DFT results

Compound	Space group	Case	Method	Calculated bandgap [eV]	experiment
Mo3ReS8	Pmm2	-	r2SCAN+rVV10	0.00	-
YScInAlO$_6$	R3	+1.5% uniaxial strain along [1-100]	LDA	3.43	-
ordered Si$_{0.5}$Ge$_{0.5}$	Ama2	+1.6% uniaxial strain along [100], other dimensions held	r²SCAN	0.60	Si0.5Ge0.5 (alloy, amorphous): optical gap 1.45 eV (film, hydrogenated a-Si,Ge:H, about 50 at.% Ge, glow discharge, Tauc plot)
In$_2$GeSiO$_7$	Cm	-1% uniaxial strain along [010]	HSE06@PBE	4.25	-